Computed values

According to r²SCAN+U, BaErFe4O7 (C2) (remark: 4f levels left out) has a distance to the convex hull of 47 meV atom⁻¹, a mass density of 6.00 g/cm³ and a μ_net without 4f moments of 0.00 μB per formula unit.
According to r2SCAN, rock salt VN (Fm-3m, No. 225) has a wavelength of the reflectance dip of 450 nm and a dip reflectivity R_dip of 41 %.
According to r²SCAN+U, WMnYNaO6 (P21, No. 4) has a distance to the convex hull of 0.0 meV atom⁻¹ and a mass density of 6.24 g/cm³.
According to r2SCAN, Pu (P63/mmc, No. 194) has an absorptive part of the interband relative permittivity at 0.5 eV of 147, an absorptive part of the interband relative permittivity at 0.75 eV of 95, an absorptive part of the interband relative permittivity at 1 eV of 82, an absorptive part of the interband relative permittivity at 1.25 eV of 62, an absorptive part of the interband relative permittivity at 1.5 eV of 48 and an absorptive part of the interband relative permittivity at 2 eV of 30.